At the r²SCAN level, hexagonal YAl2 (yttrium dialuminide) (P6_3/mmc) shows an average volume per atom of 20 Å^3/atom. According to r²SCAN, orthorhombic Ir1 O6 Pb2 (Pnnm) has a formation energy from the elements of -1.0 eV atom⁻¹.